According to r2SCAN+rVV10, FrCeCuTe3 (Cmcm) has an occupation n_5d per Ce atom of 2.3, an occupation n_4f per Ce atom of 1.1, a DOS-weighted average of E − E_VBM over occupied Ce 4f states of -0.61 eV, an occupation n_3d per Cu atom of 9.8, a DOS-weighted average of E − E_VBM over occupied Cu 3d states of -1.96 eV and an occupation n_5s per Te atom of 1.7.
According to r2SCAN+rVV10, CsNaIn2Bi2 (P-3m1) has a formation energy per atom of -0.37 eV atom⁻¹.
At the r²SCAN level, Rb4AgF5 (I4) shows an effective mass of electrons in the (001) plane of 0.60 mₑ and an electron effective mass along c of 0.58 mₑ.
At the r²SCAN level, TbWC2 (Pnma) shows a lightness in the CIE L*a*b* color space of 74, an a* of 1, a b* value of 3 and a CIELAB chroma of 3.
At the r2SCAN+rVV10 level, Na2CaI2Br2 (C2/m) shows an occupation n_5p per I atom of 5.7, a DOS-weighted average of E − E_VBM over occupied I 5p states of -1.17 eV, an occupation n_4p per Br atom of 5.7 and a DOS-weighted average of E − E_VBM over occupied Br 4p states of -2.59 eV.
According to r2SCAN+rVV10, NbPd3Se4 (P-43m) has an average volume per atom of 24.3 A^3/atom.
At the r²SCAN level, Zr2Zn3In (Fmmm) shows a compression modulus of 108 GPa.
According to r²SCAN, HfCoBC (P4/nmm) has an unscreened free-carrier plasma energy ħω_p of 3.03 eV, a lowest principal unscreened plasma frequency of 2.90 eV, an energy of the lowest-lying plasmon of 9.75 eV, a −Re(ε)/Im(ε) at a wavelength of 633 nm of 0.05, a solar absorptance α_s (opaque) of 46 % and a VLT (10 nm film) of 24 %.
At the r²SCAN level, Au6Ge2Bi (C2/m) shows a calculated band-gap energy of 0.00 eV.
According to r²SCAN, Sr5AuZn4 (P4/mmm) has a ρ × λ (worst axis) of 19.7 ×10⁻¹⁶ Ω m².
According to r²SCAN, WMoNiB2 (Imm2) has a formation energy per atom of -0.48 eV atom⁻¹.
According to r²SCAN, Ag2ZnAuF6 (P-1) has a magnetization M of 0.00 μB per atom.